formula; system; functional; remark; C 1s binding energy (referenced to the Fermi level, calibrated to one measured line) [eV]
Ru(0001), with a quarter layer of O in hcp hollows (2×2); "C atom (in CH3Zn; bonded to 3 H and Zn) of reacted ZnMe2 (split into CH3Zn (on Ru) and CH3 (on Ru)), coverage 0.99 per nm²"; PBEsol ΔSCF on r2SCAN+rVV10 geometries; "its lab check passed, but had no case like this; other products may be lower"; 282.97